DFT results

interface of PbZrO$_{3}$ with LaScO$_{3}$ grown on Sr$_{0.5}$Pb$_{0.5}$ZrO$_{3}$(001)
functional: a dielectric-dependent hybrid+SOC
barrier height for holes going from PbZrO$_{3}$ to LaScO$_{3}$: 0.803 eV
theoretical band gap E$_{g}$ of PbZrO$_{3}$: 3.592 eV
theoretical band gap E$_{g}$ of LaScO$_{3}$: 6.066 eV

Cd$_{3}$Sn/amorphous SiO$_{2}$ gate stack
functional: r²SCAN with HSE06 band edges
remark: a learned potential made the glass; doubtful
p-SBH: 5.139 eV

Al(111) on Hf-ended SrHfO3(101) (orthorhombic perovskite structure)
functional: r²SCAN+rVV10 with HSE06 band edges
n-SBH: 1.84 eV

interface of AlAs$_{0.8125}$P$_{0.1875}$ with Si$_{0.03125}$Ge$_{0.96875}$ grown on Ge(110)
functional: HSE06+SOC
barrier height for holes going from AlAs$_{0.8125}$P$_{0.1875}$ to Si$_{0.03125}$Ge$_{0.96875}$: -1.328 eV
theoretical band gap E$_{g}$ of AlAs$_{0.8125}$P$_{0.1875}$: 1.987 eV
theoretical band gap E$_{g}$ of Si$_{0.03125}$Ge$_{0.96875}$: 0.724 eV

fcc Co(111)/tetragonal SrHBr(001)
functional: r²SCAN+rVV10
remark: this method failed a lab check: work of separation
ideal work of separation (W$_{sep}$): 0.43 J m⁻²

orthorhombic Sb$_{2}$Se$_{3}$(100)/orthorhombic SrBi$_{2}$Ta$_{2}$O$_{9}$(100) heterojunction
functional: r²SCAN+rVV10 with HSE06 band edges
barrier height for holes going from Sb$_{2}$Se$_{3}$ to SrBi$_{2}$Ta$_{2}$O$_{9}$: 2.00 eV
barrier height for electrons going from SrBi$_{2}$Ta$_{2}$O$_{9}$ to Sb$_{2}$Se$_{3}$: -0.40 eV

Zn on top of AlN(0001)
functional: r²SCAN with HSE06 band edges
remark: this method failed its lab check
n-SBH: 2.12 eV
p-SBH: 3.48 eV

NbSn2 on GaP(110)
functional: r2SCAN
interface energy: 1.06 J m⁻²

Ge substituting for Si at the WSi$_{2}$(110)/Si(111) interface, incorporated dose: 1.95x10^14 at/cm2
functional: r2SCAN
remark: an idealized interface; this method failed its lab check
change in n-type Schottky barrier height (doped − undoped): -0.01 eV

BaSO$_{4}$(001) with a Ni(001) overlayer
functional: r²SCAN+rVV10
remark: this method failed a lab check: a work of adhesion's change between two substrates
separation work: 0.67 J m⁻²
work of adhesion W$_{ad}$ (at most 2γ_metal): 0.67 J m⁻²
equilibrium contact angle: 140 deg

rhombohedral SrSn$_{2}$As$_{2}$(0001)/cubic AcH$_{2}$(111)
functional: r²SCAN+rVV10
ideal work of separation (W$_{sep}$): 0.98 J m⁻²
shortest interatomic distance across the interface: 3.25 angstrom
Φ(SrSn$_{2}$As$_{2}$) − Φ(AcH$_{2}$): 1.40 eV

cubic ZrB$_{12}$(111)/triclinic CaGe$_{2}$O$_{5}$(010)
functional: r²SCAN+rVV10
remark: this method failed a lab check: work of separation
ideal work of separation (W$_{sep}$): 1.67 J m⁻²